crystal	space group	case	theory	remark	result
formation of the SiH2(NCO)⁺/H⁻ ion pair in electron collisions with free SiH3(NCO) molecules	-	-	B2GP-PLYP-D3(BJ)//ωB97X-D3(BJ)	not checked against measurements	thermochemical threshold energy at 0 K 10.84 eV
aqueous-phase ligand exchange between [MoF6(H2O)] and F⁻ yielding [MoF7]⁻ + H2O	-	-	r²SCAN-D4/SMD//B3LYP-D4 with 12 explicit outer waters	the same calculation in ωB97M-V/SMD missed its lab check; the method's mean absolute error on like measurements is 1.9 log units	log10 of the binding constant at 25 °C 2.9
silicon	-	substitutional Ir dopant, charge 0, spin 1/2, about C3v symmetry, nucleus: Si with 4 Si at 2.35 to 2.36 Å, 6.01 Å from the atom with the most spin, mean of 3 alike	DD-PBE0 on HSE06 geometries	the isotropic part lacks core polarization	isotropic ²⁹Si hyperfine coupling a -17.4 MHz; axial ²⁹Si hyperfine coupling b (A∥ = a + 2b) -2.15 MHz
amorphous Al2O3 surface with an OH density of 7.2 nm⁻²	-	dicarbonyl(cyclopentadienyl)cobalt adsorbed, 1.11 nm² supercell	r²SCAN+rVV10	includes a surface proton's move; one patch of a glass that a learned potential made; the slab has a lower form	shortest distance from the molecule's O to the surface's Al 2.30 Å; net Bader charge of the adsorbed molecule 0.02 e
Si–O bond cleavage in Si(OH)3-OSiH3 (a cluster model of SiO2) by F⁻ in aqueous solution	-	explicit solvation by 4 further H2O, 1 mol dm⁻³ etchant, by an associative mechanism	ωB97M-V/SMD//B3LYP-D4	this method missed its lab check	gas-phase electronic part of the Gibbs energy barrier at 25 °C -105.9 kJ/mol; continuum solvation part of the Gibbs energy barrier at 25 °C 85.0 kJ/mol; zero-point part of the Gibbs energy barrier at 25 °C 15.1 kJ/mol; thermal enthalpy part of the Gibbs energy barrier at 25 °C -5.1 kJ/mol; entropic (-TΔS) part of the Gibbs energy barrier at 25 °C 66.6 kJ/mol
α-cristobalite SiO2(101) with 4.9 single silanols per nm²	-	reaction O-H* + O-HfCl3* → (O)2HfCl2* + HCl (later ligand exchange; following O-H* + HfCl4 → O-HfCl3* + HCl; the grafted Hf is bonded to one O and one OH of the surface), 1.63 nm² cell	r²SCAN+rVV10	-	length of the new Hf-O bond in the product 1.92 Å
splitting of the silicon–fluorine bond of Si(SiH3)3–F (a cluster mimicking silicon etched with a halogen) by OH⁻ in water	-	explicit solvation by 4 further H2O, 1 mol dm⁻³ etchant, by an associative mechanism	PBE0-D3(BJ)/SMD//B3LYP-D4	this method missed its lab check; the change with temperature is unreliable	log10 of the Eyring rate per bond in s⁻¹ (80 °C, 1 mol/L of etchant) 8.6
CH3C(O)CC(CH3)O(a) → CH3CCC(CH3)O(a) + O(a) on RhAl(110)-Al/Rh	-	-	harmonic transition-state theory on rev-vdW-DF2	this method missed its lab check on barriers	log10 of the forward rate constant in s⁻¹ (200 °C) 5.1; log10 of the forward rate constant in s⁻¹ (300 °C) 6.3; log10 of the forward rate constant in s⁻¹ (400 °C) 7.2; log10 of the backward rate constant in s⁻¹ (300 °C, per site at unit coverages) 3.7
adsorbed WOCl4 on β-Si3N4(0001) with surface densities of 6.0 nm⁻² NH2 and 6.0 nm⁻² NH	-	intact molecule, surface coverage 0.67 nm^-2	rev-vdW-DF2//r²SCAN+rVV10	not checked against measurements; the gap nearly closes, so it's sensitive to the cell and method	adsorption energy (negative if bound) -1.09 eV
H_i near the a-HfO2/a-InGaZnO4 interface	-	amorphous HfO2 layer, 1.8 Å away from interface 1, bonded to 1 oxygen when the charge is +1, and to 1 indium and 1 zinc when it is -1	DFT-r2SCAN	one site in one model; shallow levels aren't counted	stable charge across the gap of amorphous InGaZnO4 1 e
hydroxylated monoclinic ZrO2(-111) with 4.5 bridging OH nm⁻²	-	HfCl4 adsorbed on a full inhibitor layer of butanethiol (bound by BuSH + OH* → C4H9S* + H2O; 3.0 per nm²), 1.33 nm² supercell	transition-state theory on r²SCAN+rVV10	not checked against measurements; with estimated vibrations	Arrhenius activation energy of molecular desorption (250 °C) 2.44 eV; log10 of the prefactor of molecular desorption in s⁻¹ (250 °C) 17.3; log10 of the rate constant of molecular desorption in s⁻¹ (150 °C) -11.9; log10 of the rate constant of molecular desorption in s⁻¹ (250 °C) -6.3; log10 of the rate constant of molecular desorption in s⁻¹ (350 °C) -2.5
gamma-Nb4N3	I4/mmm	r2SCAN structure	r²SCAN + Boltzmann transport with a constant mean free path	this method missed its lab check; the bands' parts of the mean Hall coefficient nearly cancel, so unequal scattering could change even its sign	apparent carrier density from the size of the mean Hall coefficient at 295 K 20.1 ×10²² cm⁻³; Hall mobility at 295 K per nm of mean free path 0.293 cm²/(V s)
H* on Mo(110) with 7.1 pre-adsorbed F* per nm²	-	surface cell area 1.12 nm²	rev-vdW-DF2	-	net Bader charge on the adsorbate -0.37 e; work function change on adsorption 0.03 eV; highest harmonic wavenumber of the adsorbate 1474 cm-1
non-crystalline InGaZnO4 formed by cooling at 3 kelvin per picosecond	-	O atom (neighbours Zn at 1.92 Å (which has 4 O), Zn at 1.94 Å (4 O), Zn at 2.12 Å (4 O), In at 2.12 Å (5 O)), quenched structure 4, no defects, broadening of 1 eV, energy axis shifted so the ZnO peak matches experiment	LAK with a full core hole on r²SCAN geometries	not checked against measurements; a learned potential made the glass	peak cross-section of the O K-edge absorption (the only peak) 1.32 Mb
α-AlF3(01-12), 5c site	-	reaction Al* + F* + C2H6(g) → Al(C2H5)* + HF(g) at a top Al atom (originally bonded to 5 F), 1.92 nm² surface cell	r²SCAN+rVV10	not checked against measurements; a state may be metastable	reaction energy of the ligand's uptake 2.62 eV
amorphous HfO2 with 6.7 F per nm²	-	RuO4 adsorbed, 1.19 nm² cell	transition-state theory on HSE06-D3(BJ)//r²SCAN+rVV10	not checked against measurements; one patch of a glass that a learned potential made; the slab has a lower form	Arrhenius activation energy of molecular desorption (250 °C) 0.79 eV; log10 of the rate constant of molecular desorption in s⁻¹ (150 °C) 6.4; log10 of the rate constant of molecular desorption in s⁻¹ (250 °C) 8.2; log10 of the rate constant of molecular desorption in s⁻¹ (350 °C) 9.4; log10 of the rate constant of molecular desorption in s⁻¹ (450 °C) 10.3
Ta at the Σ3 (112)[1-10] symmetric tilt grain boundary in fcc Cu	-	substituting on the most compressed Cu site, one solute atom per 0.63 nm²	DFT-r2SCAN	this method missed its lab check	segregation energy from a substitutional site in bulk Cu (negative if bound) 0.38 eV
aluminium phosphide	F-43m, No. 216	As_Al at the (111) intrinsic stacking fault, charge q = 0, vs. the same site in the bulk crystal	PBEsol on rescaled r²SCAN geometries (VASP)	not checked against measurements	site energy (0.4 Å from the fault's middle towards the cation face, in hexagonal stacking) -0.147 eV; site energy (2.8 Å from the fault's middle towards the anion face, in hexagonal stacking) -0.032 eV
polar orthorhombic (Pca21) HfO2 with Be on 3.12% of the cation sites and compensating vacancies on 1.56% of the O sites	-	(001) thin film under +2% epitaxial strain, equal biaxial, one Hf31BeO63 SQS supercell, single-domain, Cartesian 1 along the longest lattice vector of the polar cell, 3 along +P with fluorite as the zero of polarization	DFT (LDA)	not checked against measurements	piezoelectric constant d33,f of a clamped film (along its normal) -7.03 pm/V
Al(C2H5)Cl* → AlCl* + C2H5* on Al-terminated θ-CuAl2(001)	-	-	rev-vdW-DF2	-	Al-C distance in the transition state (breaking bond) 2.85 Å; magnitude of the transition state's imaginary frequency (rigid slab) 80 cm-1; zero-point correction to the forward barrier -0.03 eV
RhSi	P213	Rh vacancy	RPBE + transition-state theory with r²SCAN vibrations	the same calculation in r2SCAN missed its lab check on diffusion in compounds	log10 of the defect's own diffusion coefficient in cm²/s at 300 °C -22.6
aqueous oxidation of the Si-Si bond of SiH-Si across the dimer of a nine-atom cage cut from Si(100) and capped with H (a cluster model of silicon) by H2O2	-	explicit solvation by 3 further H2O, 1 mol/L etchant, a pathway other than the lowest identified, oxidation proceeding in one step	ωB97M-V/C-PCM//B3LYP-D4	this method missed its lab check	Gibbs energy barrier at 25 °C (largest rise from the reactants or any minimum reached first) 140.7 kJ/mol
the reaction Ru(dmbd)(CO)3* + O* → Ru(dmbd)(CO)2* + CO2* on Ru(0001) precovered with 7.5 O per nm²	-	1.59 nm² cell, dmbd: 2,3-dimethylbutadiene	RPBE//rev-vdW-DF2	the barrier may be too high, as the path starts above the reactants' lowest state; only an estimate, as no saddle converged; the clean surface's cell may differ in width; the clean surface's value is doubtful	energy of the transition state less that on the clean surface, both relative to the gas 3.19 eV
the reaction cyclo[C(CHCH2)CHCHCHCH]* → cyclo[C(CHCH)CHCHCHCH]* + H* on Ir(111)	-	-	harmonic transition-state theory on r²SCAN+rVV10//rev-vdW-DF2	the same calculation in rev-vdW-DF2 missed its lab check on barriers	log10 of the forward rate constant in s⁻¹ (200 °C) 7.7; log10 of the forward rate constant in s⁻¹ (300 °C) 8.7; log10 of the forward rate constant in s⁻¹ (400 °C) 9.4; log10 of the backward rate constant in s⁻¹ (300 °C, per site at unit coverages) 6.9